## HCO adsorbed on the Mo(321) surface precovered with 3.0 × 10^14 (CH₃)₃CN/cm², lateral cell area: 1.67 nm²
rev-vdW-DF2 results
remark: this method missed its lab check on clean surfaces; the layer has a lower arrangement that the search missed; the search may have missed a lower arrangement of the layer
ΔE_form with CH₄, H₂O and H₂ gases as the energy reference: 0.37 eV